DFT results

Calculations on Ni2CoTe4 (Imma) with DFT-r2SCAN yield a mean Bader charge on nickel atoms of 0.06 e, a mean Bader charge on cobalt atoms of 0.15 e and a mean Bader charge on tellurium atoms of -0.07 e.